hexagonal ZnRhTa (No. 194) was studied in DFT (r2SCAN), where its ⟨V_Bader⟩(Ta) equals 14.3 Å³, its ⟨V_Bader⟩(Rh) equals 18.1 Å³ and its ⟨V_Bader⟩(Zn) equals 12.1 Å³. Within DFT (r2SCAN), tetragonal AlAg2MgLa (No. 119) is found to have a ⟨V_Bader⟩(La) of 24.7 Å³, a ⟨V_Bader⟩(Mg) of 7.3 Å³, a ⟨V_Bader⟩(Ag) of 31.5 Å³ and a ⟨V_Bader⟩(Al) of 18.4 Å³. Within DFT (r2SCAN), monoclinic Hg2HF6 (No. 12) is found to have a ⟨V_Bader⟩(Hg) of 17.9 Å³, a ⟨V_Bader⟩(H) of 0.9 Å³ and a ⟨V_Bader⟩(F) of 16.6 Å³. Within r²SCAN+rVV10, orthorhombic In2PbTe2Se2 (No. 66) is found to have a ⟨V_Bader⟩(Pb) of 27.0 Å³, a ⟨V_Bader⟩(In) of 20.8 Å³, a ⟨V_Bader⟩(Te) of 40.4 Å³ and a ⟨V_Bader⟩(Se) of 33.8 Å³. tetragonal Bi2InCa (No. 123) was studied in r²SCAN+rVV10, where its ⟨V_Bader⟩(Ca) equals 15.1 Å³, its ⟨V_Bader⟩(In) equals 28.3 Å³ and its ⟨V_Bader⟩(Bi) equals 36.0 Å³. triclinic C4H14N2O7S2Zn (No. 2) was studied in r²SCAN+rVV10, where its ⟨V_Bader⟩(N) equals 10.0 Å³, its ⟨V_Bader⟩(H) equals 4.2 Å³, its ⟨V_Bader⟩(Zn) equals 10.6 Å³, its ⟨V_Bader⟩(C) equals 8.0 Å³, its ⟨V_Bader⟩(O) equals 15.7 Å³ and its ⟨V_Bader⟩(S) equals 13.6 Å³. Within DFT (r2SCAN), EuTeO4 (P2) is found to have a ⟨V_Bader⟩(Eu) of 17.0 Å³, a ⟨V_Bader⟩(Te) of 10.7 Å³ and a ⟨V_Bader⟩(O) of 15.5 Å³. orthorhombic In5Ni3La2 (No. 36) was studied in DFT (r2SCAN), where its ⟨V_Bader⟩(La) equals 22.3 Å³, its ⟨V_Bader⟩(Ni) equals 17.9 Å³ and its ⟨V_Bader⟩(In) equals 22.9 Å³.